- SrAlIO₆ [P-31c, trigonal]: HSE06 computed band gap 4.98 eV